Compound; Symmetry; Method; Direct absorption onset at α = 1 μm⁻¹ [eV]; Calculated energy difference ΔE (absorption onset minus band gap) [eV]; Direct absorption onset at α = 10 μm⁻¹ [eV]; Direct contribution to the absorption coefficient at 589 nm [per μm]; Ideal solar cell efficiency η (thickness L = 0.5 μm, direct absorption) [%]
C₁₀H₁₂La₂O₁₆; P2₁/c; r²SCAN+rVV10 shifted to the HSE06 gap; 5.88; 0.35; 6.48; 0.00; 0.0